- surface obtained by adding 7.1 H atoms per nm² to bare W(110), recoil ejection of H from the surface, H knocked outward at 0° to the surface normal, no atom higher, 3 H-W bonds to the substrate, 0.85 nm² supercell at 0 K: r2SCAN meta-GGA average H-W bond length to the surface before the kick 2.00 angstrom, pre-kick Bader charge of the kicked H -0.42 e, mean partial charge from Bader analysis on the tungsten attached to it before momentum transfer 0.22 e
- hydroxylated α-cristobalite SiO<sub>2</sub>(101) (single silanols, 4.9 OH/nm²), band of the symmetric N-H stretch of weakly hydrogen-bonded NH2 bonded to N (mixed with the N-H stretch of NH bonded to Mo and N; one mode per cell) at the reacting site after the step O-MoCl4* + N2H4 → O-MoCl3(NHNH2)* + HCl (earlier: MoCl5 binds at O-H and loses Cl as HCl), slab model with a cell area of 1.6 nm²: r2SCAN+rVV10 (remark: such values missed their lab check in r2SCAN+rVV10; the product may have lower forms; rough for a hydrogen-bonded group) anharmonicity-corrected wavenumber (Morse model) 3261 1/cm
- GaN(0001) surface with 3/4 of the topmost Ga atoms terminated by NH<sub>2</sub> and the remaining 1/4 by NH<sub>3</sub>, O atom (in CHO2, which has no bond to the surface; bonded to C; accepting 2 H bonds from N; one of 2 alike) of reacted HCOOH (split into CHO2 (with no bond to the surface) and H (on N)), coverage 0.95 × 10¹⁴ cm⁻²: HSE06 ΔSCF on r2SCAN+rVV10 geometries (remark: not checked against measurements; the slab has an unscreened polarization field; other products may be lower) O 1s binding energy shift relative to O bonded to C in gas-phase HCOOH -4.13 eV
- HCOOH adsorbed on Rh(111) precovered with 1.9 (EtCp) per nm², 1.57 nm² cell: rev-vdW-DF2 q<sub>Bader</sub>(ads) -0.11 e, work-function difference between the surface with and without the adsorbate -0.14 eV, highest adsorbate normal-mode frequency (harmonic approximation) 2950 1/cm